First-principles data

compound, space group, system, method, remark, calculated widest band gap in the vicinity of the Fermi level [eV], calculated energy of the lowest unoccupied state relative to the highest occupied state [eV]
In₄Se₃S, "Pmm2, orthorhombic", -, HSEsol, -, 1.156, 1.156
K₂CdSn, "Cmcm, orthorhombic", "neutral Sn self-interstitial, 32-site supercell", hybrid DFT (HSE06), doubtful, 0.376, 0.376